Calculated properties

intermetallic La₂CuIn₇ (P4mm), neutral vacancy on the indium sublattice (site 3 of 5), vs. pure elements, 30 atoms/cell / DFT-PBEsol / formation energy: -0.32 eV
intermetallic BaIr₂PdGa₄ (R3̄m), (112̄0) face, film thickness 8.5 Å / DFT-HSE06 (remark: doubtful: it includes the strain energy of another functional's geometry) / surface energy: 1.09 J/m2
LaRuCoB2 (I-4m2), (100) surface, 9.4 Å film / MACE-MPA-0 (machine-learned potential) / surface energy: 1.81 J/m2
CaMnCl₆ (calcium manganese chloride) (C2), two-dimensional structure, 1L / DFT-r2SCAN / magnetic moment: 0.38 μB/atom